Calculated properties

non-polar orthorhombic (Pbcn) HfO2 with La on 12.5% of the cation sites and compensating vacancies on 3.12% of the O sites, with the dopants filling adjacent cation planes in turn, normal to the polar phase's b axis, variable-cell relaxation to zero stress, Hf28La4O62 supercell by r2SCAN (remark: not checked against measurements) -> relative energy (polar Pca2_1 phase = 0) 31.1 meV per formula unit
tetragonal P42/nmc ZrO2 with Ba and W substituting 6.25% and 6.25% of the cations, respectively, fully relaxed, single Zr28Ba2W2O64 SQS by r²SCAN+rVV10 (remark: this method missed its lab check; the tetragonal cell is distorted, and is tetragonal only on average) -> relative energy (polar Pca2_1 phase = 0) -26.9 meV per formula unit
aluminum-doped Hf0.75Zr0.25O2, antipolar orthorhombic phase (Pbca), 6.25% of cation sites doped, 1.56% of oxygen sites vacant as compensation, fully relaxed, single Hf23Zr7Al2O63 SQS by r2SCAN (remark: not checked against measurements) -> relative energy (polar Pca2_1 phase = 0) 1.8 meV per formula unit
Hf0.5Zr0.5O2 in the tetragonal P42/nmc structure with Al replacing 6.25% of the cations and F replacing 3.12% of the anions, fully relaxed, single Hf15Zr15Al2O62F2 SQS by r²SCAN+rVV10 (remark: this method missed its lab check) -> relative energy (polar Pca2_1 phase = 0) 22.9 meV per formula unit